Calculations on atomically adsorbed chlorine on Mo-covered Mo$_{3}$Si(110) (Si-terminated, initial Mo coverage 17.7 per nm²) (surface cell area 1.35 nm²) with rev-vdW-DF2 yield a shortest Cl-Mo distance (adsorbate Cl, surface Mo) of 2.47 Å.